We ran PET-OMat-S (machine-learned potential) on Fe4CoMn3B4 (space group Amm2) (remark: without LO-TO splitting) and found that its top optical phonon is 568 cm⁻¹.